hybrid DFT (HSE06) gives monoclinic Au4La3Pb4Y (C2/m) a formation energy of -0.75 eV per atom.
BEEF-vdW gives TiPd2Cu4 (C2/m) a formation energy of -0.24 eV per atom.